{"formula": "monoclinic NbPt5", "sg": "P2/m", "xc": "PBEsol", "volume [Å³ per atom]": 15.3}
{"formula": "monoclinic CsRbKAt3", "sg": "C2/m", "xc": "PBEsol", "longitudinal speed of sound in a polycrystal [km/s]": 1.843, "transverse speed of sound in a polycrystal [km/s]": 0.983, "elastic Debye temperature [K]": 87.40}
{"formula": "hexagonal V3SnC2", "sg": "P63/mmc", "xc": "PET-MAD-S 1.6 (machine-learned potential)", "formation energy [eV per atom]": -0.49}
{"formula": "SnBiSe3", "sg": "R-3", "xc": "rVV10", "remark": "without LO-TO splitting", "highest zone-center phonon frequency [cm⁻¹]": 215}
{"formula": "cubic ZnLa3O", "sg": "Pm-3m", "xc": "PBEsol", "theoretical band gap [eV]": 0.00}
{"formula": "triclinic Cu2CdGeSe2S2", "sg": "P1", "xc": "PBEsol", "remark": "doubtful: the gap is so narrow that the bands may be crossed or inverted", "theoretical band gap [eV]": 0.12}
{"formula": "rhombohedral Y2VPt3", "sg": "R-3m", "xc": "HSE06", "volume [Å³ per atom]": 18.8}
{"formula": "cubic MgPt2In", "sg": "Fm-3m", "xc": "PBEsol", "density of states within about 0.2 eV of the Fermi level [states/eV per atom]": 0.401, "mean Fermi velocity [10⁵ m/s]": 8.931}